| formula | space group | case | functional | result |
|---|---|---|---|---|
| AlB2-type ScZn₂ | - | (11-20) slab, slab thickness = 10.7 Å | HSE | calculated band gap 0.00 eV |
| Sr2CoO2Br2 | I4/mmm | P substituting for O, 1 in 10 | rVV10 | spin polarisation near the Fermi level -67.97 %; net spin moment of the cell 12.34 μB; largest spin moment on one atom 2.200 μB |